DFT results

Ba2Au4Sn3Sb (P-4m2)
functional: r2SCAN meta-GGA
density of electronic states at ε$_{F}$: 0.45 per eV per atom

Ba$_{3}$V$_{4}$(PO$_{4}$)$_{6}$ (P2$_{1}$, No. 4)
functional: r2SCAN+U
average QTAIM atomic volume of Ba: 24.3 Å^3
average QTAIM atomic volume of V: 7.9 Å^3
average QTAIM atomic volume of P: 2.8 Å^3
average QTAIM atomic volume of O: 14.7 Å^3

EuUTe4 (Imm2)
functional: r2SCAN+rVV10
Eu-site V$_{zz}$: 1.71 ×10²¹ V/m²
EFG asymmetry parameter η at the Eu site: 0.84
Eu quadrupolar coupling magnitude: 37.3 MHz
position of the highest-frequency peak in the europium NQR spectrum: 10.1 MHz

Ca$_{2}$Ni$_{6}$GeC (R$\bar{3}$m, No. 166)
functional: r2SCAN meta-GGA
real dielectric function ε$_{1}$(633 nm): -5.1
ε$_{2}$ at 633 nm: 12

NiPtCl6 (P-31c)
functional: r2SCAN+U+rVV10
Curie-Weiss temperature θ$_{CW}$: -5.5 K

Nb6PdAu (Cmmm)
functional: r2SCAN meta-GGA
ρλ along the worst axis: 10.5 ×10⁻¹⁶ Ω m²

LaZr$_{3}$ (P4/mmm, No. 123)
functional: r2SCAN meta-GGA
hyperbolic spectral bandwidth Δ(ħω): 0.00 eV
mean imaginary dielectric constant ε₂ due to interband transitions at wavelengths of 800 to 2500 nm: 49

Ag$_{6}$In (R$\bar{3}$, No. 148)
functional: r2SCAN meta-GGA
real dielectric function ε$_{1}$(633 nm): -18
ε$_{2}$ at 633 nm: 4.8

Cs3Pm2SmTe6 (C2/m)
functional: HSE06 hybrid DFT
remark: 4f levels left out
calculated direct gap E$_{g}$^dir: 2.44 eV
calculated fundamental gap including spin–orbit effects: 1.58 eV
calculated direct gap E$_{g}$,dir with spin-orbit coupling included: 2.31 eV

La$_{7}$AsCl$_{12}$ (R$\bar{3}$, No. 148)
functional: r2SCAN+rVV10
magnetic polarization J: 0.004 T
spin polarisation at the Fermi level: 7 %

CsInP$_{2}$Se$_{7}$ (C2, No. 5)
functional: r2SCAN+rVV10 shifted to the HSE06 gap
refractive index for 589 nm light polarised parallel to the c-axis: 2.61
b-axis refractive index at 589 nm: 2.73
refractive index at 589 nm normal to the bc plane: 2.82

Sc$_{2}$MnAlC (P4/mmm, No. 123)
functional: r2SCAN meta-GGA
real dielectric function ε$_{1}$(633 nm): 4.5
ε$_{2}$ at 633 nm: 19

Y2ScCu4Si4 (Immm)
functional: r2SCAN meta-GGA
heat of formation: -0.65 eV per atom

TiTa$_{3}$Se$_{6}$ (P6$_{3}$22, No. 182)
functional: HSE06 hybrid DFT
calculated direct gap E$_{g}$^dir: 0.44 eV

YSi (Pnma, No. 62)
functional: r2SCAN meta-GGA
absorptive part of the interband relative permittivity at 3 eV: 14
absorptive part of the interband relative permittivity at 5 eV: 9.6

mozartite CaMnSiO$_{4}$(OH)
functional: r2SCAN+U
second-order elastic constant C$_{44}$: 61.2 GPa
second-order elastic constant C$_{55}$: 72.8 GPa
second-order elastic constant C$_{66}$: 50.2 GPa

Ba$_{3}$V$_{4}$O$_{13}$ (C2/c, No. 15)
functional: r2SCAN meta-GGA
hole effective mass at 2 degrees from the crystallographic c direction: 2.8 m_0
m$_{h}$* (2° from a*): 28 m_0

NaAgSnCl$_{6}$ (P$\bar{3}$1c, No. 163)
functional: r2SCAN+rVV10
Sn-site V$_{zz}$: 0.27 ×10²¹ V/m²
EFG asymmetry parameter η at the Sn site: 0.00
Cl-site V$_{zz}$: 18.1 ×10²¹ V/m²
EFG asymmetry parameter η at the Cl site: 0.36
Cl quadrupolar coupling magnitude: 35.8 MHz
position of the highest-frequency peak in the chlorine NQR spectrum: 18.3 MHz

NaLiFeCl$_{5}$ (C2/c, No. 15)
functional: r2SCAN+U+rVV10
effective mass of holes in a direction inclined at 4° to [101]: 1.7 m_0
effective mass of holes in a direction inclined at 4° to [10$\bar{1}$]: 15 m_0
m*$_{h}$,b: 33 m_0

Sc$_{4}$Bi$_{2}$N (I4/mmm, No. 139)
functional: r2SCAN meta-GGA
real dielectric function ε$_{1}$(633 nm): 4.2
ε$_{2}$ at 633 nm: 7.5

TiMn4Pt15 (P4/mmm)
functional: r2SCAN meta-GGA
n(Ti 3d) per atom summed over filled states: 2.8
mean energy of the filled titanium 3d states measured from the Fermi level: -3.06 eV
n(Mn 3d) per atom summed over filled states: 5.5
mean energy of the filled manganese 3d states measured from the Fermi level: -2.87 eV
n(Pt 5d) per atom summed over filled states: 9.0
mean energy of the filled platinum 5d states measured from the Fermi level: -3.54 eV

Tl$_{2}$CdTiO$_{4}$ (Pmn2$_{1}$, No. 31)
functional: r2SCAN+rVV10
mean net atomic charge of Tl from Bader analysis: 0.69 e
mean net atomic charge of Cd from Bader analysis: 1.26 e
mean net atomic charge of Ti from Bader analysis: 2.20 e
mean net atomic charge of O from Bader analysis: -1.21 e

Hf$_{3}$TaN (Pm$\bar{3}$m, No. 221)
functional: r2SCAN meta-GGA
closest Hf–N contact distance: 2.22 angstrom
closest Hf–Ta contact distance: 3.14 angstrom

olivine-type Ca$_{2}$SiS$_{4}$
functional: r2SCAN meta-GGA
n(Si 3p) per atom summed over filled states: 2.2
n(S 3p) per atom summed over filled states: 5.1
occupied S 3p band centre relative to the VBM: -1.61 eV

Y2Pt3Al (P63/mmc)
functional: r2SCAN meta-GGA
absorptive part of the interband relative permittivity at 0.5 eV: 75
absorptive part of the interband relative permittivity at 0.75 eV: 31
absorptive part of the interband relative permittivity at 1 eV: 29
absorptive part of the interband relative permittivity at 1.25 eV: 29
absorptive part of the interband relative permittivity at 1.5 eV: 24
absorptive part of the interband relative permittivity at 2 eV: 19

Ba$_{6}$Pd$_{2}$Ge (Fmmm, No. 69)
functional: r2SCAN+rVV10
second-order elastic constant C$_{44}$: 4.7 GPa
second-order elastic constant C$_{55}$: 17.8 GPa
second-order elastic constant C$_{66}$: 4.5 GPa

YMgZn$_{2}$ (P6$_{3}$/mmc, No. 194)
functional: r2SCAN meta-GGA
reflectance at 450 nm: 51 %
reflectance at 550 nm: 56 %
reflectance at 633 nm: 57 %
reflectance at 650 nm: 57 %

Y4SbTeSe2 (P2/m)
functional: r2SCAN+rVV10
remark: metallic, and in good metals electrons carry most of the heat
B/G ratio: 1.81
longitudinal wave velocity: 4.66 km s⁻¹
transverse wave speed c$_{T}$: 2.63 km s⁻¹
Debye velocity: 2.92 km s⁻¹
Debye temperature θ$_{D}$: 292 K
minimum phonon thermal conductivity: 0.62 W/m-K

Rh$_{5}$Pt$_{4}$ (I4/mmm, No. 139)
functional: r2SCAN meta-GGA
absorptive part of the interband relative permittivity at 3 eV: 14
absorptive part of the interband relative permittivity at 5 eV: 4.3

C$_{13}$H$_{14}$Br$_{2}$Ti (C2/c, No. 15)
functional: r2SCAN+rVV10 shifted to the HSE06 gap
absorption threshold for vertical transitions at α = 1 μm⁻¹: 2.81 eV
calculated absorption onset relative to the band gap: 0.04 eV
absorption threshold for vertical transitions at α = 10 μm⁻¹: 3.57 eV
α$_{dir}$(589 nm): 0.00 per μm
maximum theoretical PV efficiency for a 0.5-micrometer-thick absorber (direct absorption only): 5.3 %

Cs4K2CuSi2O8 (P42/mnm)
functional: r2SCAN+U
average spin moment per Cu atom including induced moments: 1 Bohr magnetons

Sc$_{2}$TiAlN (P4/mmm, No. 123)
functional: r2SCAN meta-GGA
heat of formation: -1.11 eV per atom